{"compound": "CH4 on Cl- and NH-terminated β-Si3N4(0001) (6.0 and 6.0 per nm², respectively)", "system": "non-dissociative adsorption, θ = 0.67 nm⁻²", "method": "r2SCAN+rVV10", "nearest nonbonded approach of adsorbate C to surface Cl [Å]": 3.51, "largest Δd(C-H) on adsorption [Å]": 0.002}
{"compound": "aluminum nitride", "system": "W at the Al position, charge +1, spin 1, about C3v symmetry, nucleus: Al with 4 N at 1.86 to 1.92 Å, 2.96 Å from the atom with the most spin, mean of 3 alike", "method": "HSE06", "aluminum-27 nuclear quadrupole coupling eQV_zz/h [MHz]": 6.04, "EFG asymmetry parameter η": 0.81, "integrated spin magnetization in the atom's Voronoi volume [electrons]": 0.015, "site-projected net spin of s character (PAW sphere) [electrons]": 0.004, "spin-up minus spin-down p occupation in the atom's PAW sphere [electrons]": 0.002, "d-projected spin magnetization within the atom's PAW sphere [electrons]": 0.003}
{"compound": "gallium nitride", "system": "Ca at the Ga position complexed with Sn at the Ga position, charge +1, spin 1/2, about C1 symmetry, nucleus: Ca with 5 N at 2.19 to 2.96 Å, part of the defect, 2.24 Å from the atom with the most spin", "method": "PBEsol on HSE06 geometries", "quadrupole coupling constant e²qQ/h of ⁴³Ca [MHz]": -1.16, "integrated spin magnetization in the atom's Voronoi volume [electrons]": 0.033}
{"compound": "Na adatom on Ni(111)", "method": "r2SCAN+rVV10", "remark": "this method missed its lab check on barriers; a barrier under about 0.01 eV isn't resolved", "adatom migration barrier for hopping in the most favourable direction [eV]": 0.005}
{"compound": "interstitial H near the interface of SiO2 on relaxed Si0.75Ge0.25(001)", "system": "Si0.75Ge0.25 side of interface 1, 0.2 Å in, coordinated by 2 Si when charged +1 and by 1 Si when charged -1", "method": "HSE06", "remark": "one site in one model; a metastable level; this method missed its lab check", "Et − Ev (+1/0), Si0.75Ge0.25 [eV]": 0.90, "depth of the (+1/0) level below the Si0.75Ge0.25 conduction band minimum [eV]": 0.11, "+1/0 trap level above the valence band edge of amorphous SiO2 [eV]": 5.05, "trap depth below the conduction band of amorphous SiO2, +1/0 transition [eV]": 2.42}
{"compound": "dissociation of adsorbed CH3CCHCCH to adsorbed CH2CCHCCH and H on Sc/Si-terminated ScSi(010) (unit cell with c < a < b)", "method": "harmonic transition-state theory on RPBE//rev-vdW-DF2", "lg(k_fwd/s⁻¹) at 200 °C": 3.5, "lg(k_fwd/s⁻¹) at 300 °C": 5.1, "lg(k_fwd/s⁻¹) at 400 °C": 6.2, "log10 kb (s⁻¹ per site, unit coverages) at 300 °C": 6.6}
{"compound": "cubic yttrium oxide", "space_group": "Ia-3", "system": "F at the O position complexed with Si at the Y position, lowest-energy configuration for each charge state", "method": "DD-r2SCAN", "remark": "not checked against measurements", "(0/-) defect level above the top of the valence band [eV]": 5.79, "linear pressure coefficient of ε(0/-1) − E_VBM [meV/GPa]": 51, "∂(E_CBM − ε(0/-1))/∂P [meV/GPa]": -22}
{"compound": "SiHCH3* → SiCH3* + H* on Si-terminated HfSi(210) (b < c < a)", "method": "r2SCAN+rVV10//rev-vdW-DF2", "remark": "the same calculation in rev-vdW-DF2 missed its lab check", "activation energy from the adsorbed reactant [eV]": 0.60}
{"compound": "amorphous In-Ga-O with In:Ga = 3:1", "system": "O atom (bonded to 3 In and 1 Ga; to 4 In without the defect; 2.54 Å from the defect) at interstitial H (charge -1; as H on metal; nearest metals In at 1.8 Å, In at 1.9 Å, Ga at 2.8 Å, In at 3.1 Å and In at 3.4 Å)", "method": "LAK on r2SCAN geometries", "remark": "such values missed their lab check; a learned potential made the glass; usually not the lowest form at this charge", "C_Q (e²qQ/h) of ¹⁷O [MHz]": -3.32}
{"compound": "V_O–H complex near the Al2O3/GaN(0001) interface", "system": "4.8 Å deep in a-Al2O3 on Ga-face GaN (0001), interface 1", "method": "HSE06", "remark": "one site in one model; a metastable level; includes a wider rearrangement of the stack; this method missed its lab check", "Et − Ev (0/-1), GaN [eV]": 3.02}
{"compound": "amorphous In-Ga oxide (In:Ga = 2:1)", "system": "Ga atom (bonded to 5 O; 2.85 Å from the defect) at interstitial H (charge -1; as H on metal; nearest metals Ga at 1.7 Å, In at 2.2 Å, In at 2.8 Å, Ga at 2.9 Å and Ga at 3.1 Å)", "method": "r²SCAN", "remark": "such values missed their lab check; a learned potential made the glass; the structure isn't a minimum in HSE06; usually not the lowest form at this charge", "C_Q (e²qQ/h) of ⁷¹Ga [MHz]": 20.8, "EFG asymmetry parameter η": 0.04}
{"compound": "amorphous In-Ga oxide (In:Ga = 1:2)", "system": "O atom (bonded to 3 Ga; 3.41 Å from the defect) at interstitial H (charge -1; as H on metal; nearest metals Ga at 1.5 Å, In at 2.7 Å, Ga at 2.8 Å, Ga at 3.5 Å and Ga at 3.6 Å)", "method": "HSE06 on r2SCAN geometries", "remark": "such values missed their lab check; a learned potential made the glass; usually not the lowest form at this charge; includes a lasting rearrangement of the glass", "C_Q (e²qQ/h) of ¹⁷O [MHz]": 6.46}
{"compound": "amorphous Ga-Zn-O with Ga:Zn = 2:1", "system": "O atom (bonded to 3 Ga; 3.88 Å from the defect) at interstitial H (charge +1; as a hydroxyl; nearest metals Ga at 2.5 Å, Zn at 2.6 Å, Ga at 3.2 Å, Zn at 3.3 Å and Ga at 3.3 Å)", "method": "r²SCAN", "remark": "such values missed their lab check; a learned potential made the glass; includes a lasting rearrangement of the glass", "C_Q (e²qQ/h) of ¹⁷O [MHz]": 5.85, "EFG asymmetry parameter η": 0.35}
{"compound": "ZrSi", "space_group": "Cmcm", "system": "interstitial O next to a vacancy of Zr", "method": "r2SCAN + defect scattering theory", "remark": "not checked against measurements", "average residual resistivity per at.% over crystal directions, dilute limit [μΩ cm per at.%]": 72.2, "specific residual resistivity along the a axis (dilute limit) [μΩ cm per at.%]": 87.8, "residual resistivity increase per at.% of defects along [010], dilute limit [μΩ cm per at.%]": 74.8, "c-axis residual resistivity per atomic percent in the dilute limit [μΩ cm per at.%]": 54.1}
{"compound": "the aqueous reaction H3PO4 + Si(OH)3(OGeF3) → P(O)(OH)2(OGeF3) + Si(OH)4", "system": "undissociated molecules at 1 mol/L in pure water, no explicit solvent", "method": "LC-ωPBE-D3(BJ)/SMD//B3LYP-D4", "remark": "checked against only a few measurements", "Gibbs free energy of reaction at 25 °C [kJ/mol]": 17.0}
{"compound": "unsupported (010) nanosheet comprising 6 cationic layers of orthorhombic Pca21-HfO2", "system": "c as the polar axis, uptake of 2 H2O per surface in a 26 Å² cell", "method": "r2SCAN on r2SCAN+rVV10 geometries", "remark": "the same calculation in r2SCAN+rVV10 missed its lab check; the bare film is only metastable", "E_ads per H2O on the clean slab (negative if exothermic) [eV]": -1.859}
{"compound": "wet-etch step in which aqueous F⁻ together with NH4⁺ breaks the Si-O bond of Si(OSiH3)(OH)2-OH (cluster model for SiO2)", "system": "1 M pre-complexed etchant, +3 explicit H2O, associative route", "method": "PBE0-D3(BJ)/SMD//B3LYP-D4", "remark": "this method missed its lab check", "Gibbs free energy of association of the separated reactants into the reactant complex at 25 °C [kJ/mol]": 4.9, "ΔG of TS1 for Si-F bond formation at 25 °C with respect to the separate reactants [kJ/mol]": 42.7, "ΔG of the first intermediate (adduct) vs. separated reactants at 25 °C [kJ/mol]": 24.4, "ΔG‡ of TS2 (2 H transfers) measured from the separated reactants at 25 °C [kJ/mol]": 47.2, "free energy of intermediate 2 (an adduct) with respect to the isolated reactants at 25 °C [kJ/mol]": 48.9, "Gibbs free energy of TS3 (Si-O bond cleavage and H transfer) relative to the separated reactants at 25 °C [kJ/mol]": 56.8}
{"compound": "amorphous silicon oxycarbide with 9% C and no H (modelled as Si42C10O64)", "system": "reaction Si-O + H2S → Si-SH + H-O of one molecule with one Si-O bond, at one 1.66 Å bond picked as typical, with the attacked Si bonded to 3 O and 1 C, and the leaving O to 2 Si at an angle of 129° to the bond, at the transition state", "method": "r2SCAN+rVV10", "remark": "the glass is a bond-switching model; a higher saddle may lie on the way", "Bader charge on the attacked Si atom [e]": 2.97, "QTAIM charge of the leaving O atom [e]": -1.48, "q_Bader(S of the molecule) [e]": -0.60, "Bader charge of the transferred hydrogen [e]": 0.63}
{"compound": "tetragonal (P42/nmc) HfO2 with N on 1.56% of the anion sites and F on 1.56% of the anion sites", "system": "stress-free, Hf32O62NF cell", "method": "HSE06 on r2SCAN+rVV10 geometries", "remark": "not checked against measurements", "top of the occupied states relative to that of the polar Pca2_1 phase, anion-aligned [eV]": 0.12, "E_CBM − E_CBM(polar Pca21 phase), aligned at the anions [eV]": 0.05}
{"compound": "initially adsorbate-free CoSi2(111) with an outermost Si-Co-Si trilayer, bearing 8.2 adsorbed O atoms per nm²", "system": "removal of one surface atom as CoO(g), 1.10 nm² supercell", "method": "RPBE//r2SCAN+rVV10", "remark": "not checked against measurements; a rebuilt layer, which a real surface needn't reach; an upper bound", "ΔE_removal at the most favorable site found, with any ligands drawn from the surface [eV]": 6.89}
{"compound": "bare MgO(100) surface", "system": "one impact of a neutral 35 eV Ar atom, incident along the normal, aimed at a point 0.1 Å from the highest Mg atom, on a line that passes 0.10 Å from Mg at the top and 0.09 Å from O 2.1 Å below the top, slab at 0 K", "method": "r2SCAN molecular dynamics", "remark": "not checked against measurements; the total energy wasn't well conserved; one trajectory, not a mean", "Ar kinetic energy after reflection [eV]": 3.23, "scattered Ar energy normalized to its incident energy [%]": 9.2}
{"compound": "clean (110) surface of molybdenum", "system": "C atom (bonded to H, 2 C and Ru, and to Mo of the surface) of intact adsorbed (2,4-dimethylpentadienyl)(ethylcyclopentadienyl)ruthenium, surface coverage 0.89 nm⁻²", "method": "r2SCAN ΔSCF on r2SCAN+rVV10 geometries", "remark": "not checked against measurements; partly dissociated, with a bond stretched by over 18%", "core-level C 1s binding-energy shift (relative to C bonded to H, 2 C and Ru in gaseous Ru(EtCp)(dmpd), 1.42, 1.43 and 2.20 Å from its heavy neighbours, after adding the adsorbate-free surface's work function) [eV]": -0.39, "initial-state part of the C 1s shift (relative to C bonded to H, 2 C and Ru in gaseous Ru(EtCp)(dmpd), 1.42, 1.43 and 2.20 Å from its heavy neighbours, after adding the adsorbate-free surface's work function) [eV]": 1.90, "final-state (screening) part of the C 1s shift (relative to C bonded to H, 2 C and Ru in gaseous Ru(EtCp)(dmpd), 1.42, 1.43 and 2.20 Å from its heavy neighbours, after adding the adsorbate-free surface's work function) [eV]": -2.29}
{"compound": "diamond cubic Si", "space_group": "Fd-3m", "system": "Au on Si's site next to Sb on Si's site, in its lowest form at each charge", "method": "HSE06", "remark": "the spin is unsure", "(+1/0) charge transition level above the VBM at -1.5% hydrostatic volume change [eV]": 0.284, "(+1/0) charge transition level above the VBM at +1.5% hydrostatic volume change [eV]": 0.298, "charge transition level ε(+1/0) relative to the VBM at -2% biaxial strain in the (001) plane, most favorable defect orientation [eV]": 0.249, "charge transition level ε(+1/0) relative to the VBM at +2% biaxial strain in the (001) plane, most favorable defect orientation [eV]": 0.061, "defect level E(+1/0) − Ev in the most stable orientation, uniaxially stressed along [110] to -1% strain [eV]": 0.208, "defect level E(+1/0) − Ev in the most stable orientation, uniaxially stressed along [110] to +1% strain [eV]": 0.242}
{"compound": "reactant complex of the gas-phase reaction Hf(MeCp)2(CH3)2 + Si(OH)2(OSiH3)2 → Hf(OSi(OH)(OSiH3)2)(MeCp)2(CH3) + CH4", "system": "singlet; second reactant: a molecular model of a geminal silanol; surface modeled: silica", "method": "ωB97X-D3(BJ)", "separation of the hydrogen and carbon atoms between which the reaction forms a bond [Å]": 2.17, "Mayer bond order for the hydrogen–carbon bond established in the course of the reaction": 0.09}